{"compound": "Ru2CoCuAl4", "space_group": "P4mm", "system": "(110) surface, 8.4 Å film", "method": "r2SCAN meta-GGA", "remark": "doubtful: it includes the strain energy of another functional's geometry", "surface energy [J/m2]": 2.01}